Calculated properties

Cs2TeBrF6 in Fm-3m was studied in r2SCAN, where its unit cell dimension a equals 9.958 Å, its D_calc equals 3.951 g/cm³ and its mean nearest-neighbor separation equals 2.412 Å. Within PBE, AlB₃N₂As₂ in P3m1 (under an applied pressure of 1 GPa) is found to have a D_calc of 4.289 g/cm³, a mean nearest-neighbor separation of 1.794 Å and a mean first-shell distance at the As site of 2.192 Å. Tl₄SnS₄ in P4̄3m was studied in PBE, where its effective mass of electrons equals 0.41 m_0. 4H-Ge ((101̄0)-plane biaxial strain: +2.25%, cell clamped out of plane) was studied in GFN1-xTB (tight binding) (remark: without LO-TO splitting), where its highest-frequency Γ mode without LO–TO splitting equals 214 cm⁻¹. Experiment gives unstrained Ge (diamond type, Fd-3m) a highest zone-centre phonon of 301 cm⁻¹ (Raman scattering).